First-principles data

compound, system, method, remark, vacuum level at the polarization's positive face minus that at its negative face [eV]
substrate-free film of 3 cation layers cut parallel to (0001) from a wurtzite-type GaN crystal (P63mc), "2×2 in-plane supercell, A = 35 Å², 3 OH⁻ added to the positive termination and an equal number of H⁺ to the negative one", r2SCAN+rVV10, not checked against measurements; sensitive to the arrangement of H, 0.63
a free-standing (011) film of 8 cation layers cut from polar orthorhombic (Pca21) Hf0.5Zr0.5O2, "polar axis c, Hf and Zr in alternate planes, at -3% biaxial strain, with 1 × (OH⁻ added on the positive face and H⁺ added on the negative face) per 35 Å² cell", HSE06 on r2SCAN+rVV10 geometries, not checked against measurements; it may have no barrier to the lower form; sensitive to the arrangement of H; only metastable, 1.29
Pca2_1 HfO₂ (011) slab in vacuum (8 cation layers), "[001] polar axis, 1×2 in-plane cell, 3 OH⁻ per 74 Å² cell bound to the positive side, each balanced by one H⁺ bound to the negative side", r2SCAN on r2SCAN+rVV10 geometries, not checked against measurements; it may have no barrier to the lower form; sensitive to the arrangement of H; only metastable, 0.16